DFT results

At the PET-OMAD-S+D3(BJ) (machine-learned potential) level, SnCl₃ (R-3, No. 148) shows a lowest optical phonon at the zone centre (negative if imaginary) of 23.10 cm⁻¹. At the Stillinger-Weber (force field) level, CdHg6S7 (R3m) shows a lowest optical phonon at the zone centre (negative if imaginary) of 24.43 cm⁻¹.